compound & symmetry & system & theory & remark & result \\
\hline
clean (110) surface of tungsten & - & isopropoxodimethylaluminium adsorbed on a full inhibitor layer of butanethiol (bound by BuSH → C4H9* + S* + ½ H2; 2.7 per nm²), lateral cell area 1.48 nm², under 10 Pa of gas & transition-state theory on r²SCAN+rVV10 & not checked against measurements; with estimated vibrations & log₁₀ of the equilibrium fractional surface coverage of the undissociated molecule at 250 °C, reactions excluded -8.3 \\
zincblende Ge0.5Si0.5 & F-43m & Ta replacing Ge, ordered approximant, q = -1 defect with 2 unpaired e⁻, 1E20 defects/cc, free-carrier scattering not included & r²SCAN + T-matrix and Boltzmann transport & this method missed its lab check on dopants that give free carriers; leaves out scattering by the defect's spin or reorientation; the real, disordered material conducts heat much less well & mean phonon-defect scattering rate τ⁻¹ at 0.5 THz from the mass perturbation V_M alone 0.023 ns⁻¹; mean phonon-defect scattering rate τ⁻¹ at 1 THz from the mass perturbation V_M alone 0.47 ns⁻¹; mean phonon-defect scattering rate τ⁻¹ at 1.5 THz from the mass perturbation V_M alone 4.2 ns⁻¹; mean phonon-defect scattering rate τ⁻¹ at 2 THz from the mass perturbation V_M alone 48 ns⁻¹; mean phonon-defect scattering rate τ⁻¹ at 3 THz from the mass perturbation V_M alone 56 ns⁻¹; mean phonon-defect scattering rate τ⁻¹ at 4 THz from the mass perturbation V_M alone 35 ns⁻¹ \\
the gas-phase dissociative electron attachment e⁻ + Co(SiH3)(CO)4 → Co(CO)4⁻ + SiH3 & - & - & B2GP-PLYP-D3(BJ)//ωB97X-D3(BJ) & not checked against measurements; the double hybrid and the other functionals disagree & thermochemical reaction threshold ΔE(0 K) -1.90 eV \\
Cu diffusion in bulk fcc Al & - & - & DFT-r2SCAN & this method missed its lab check & Q (formation + migration) 1.39 eV \\
the gas-phase dissociative ionization e⁻ + Si(SH)3 → Si(SH)2⁺ + SH + 2 e⁻ & - & - & CCSD(T)//ωB97X-D3(BJ) & not checked against measurements & thermochemical reaction threshold ΔE(0 K) 10.60 eV \\
CHCO on the (321) surface of molybdenum & - & - & optB88-vdW//rev-vdW-DF2 & the same calculation in rev-vdW-DF2 missed its lab check & E_form (ref. CH4(g), H2O(g), H2(g)) 1.00 eV \\
single interstitial Mg atom in a-SiBCN:H with 8% H & - & in charge state 0, mean value across supercells & HSE06 on r²SCAN geometries & not checked against measurements; the glass is a bond-switching model; the guest binds to a flaw of the glass in some cells & barrier for 10 Å migration out of its deepest site 3.16 eV \\
surface reaction RuH(PF3)_ads → RuH_ads + PF3_ads over Ru(0001) & - & - & harmonic transition-state theory on r²SCAN+rVV10//rev-vdW-DF2 & the same calculation in rev-vdW-DF2 missed its lab check on barriers; a bond is so stretched that an adsorbate may be little more than its pieces; a ligand is bound by another atom than usual; the barrier may be far too high, as the path may not begin at the reactant's lowest pose; the path may not begin at the reactant's pose; the saddle is mainly another motion than the bond's breaking & base-10 logarithm of the forward reaction rate constant in s⁻¹ at 200 °C 6.3; base-10 logarithm of the forward reaction rate constant in s⁻¹ at 300 °C 7.3; base-10 logarithm of the forward reaction rate constant in s⁻¹ at 400 °C 8.1 \\